| crystal | symmetry | case | theory | tensile surface stress averaged over directions [N/m] |
|---|---|---|---|---|
| alpha-titanium(III) oxide(0001) | - | Ti-terminated, with 3 O beneath | DFT-r2SCAN | -0.1 |
| orthorhombic Eu₂In(100) | Pnma | Eu-terminated, with Eu beneath | DFT-r2SCAN | 0.3 |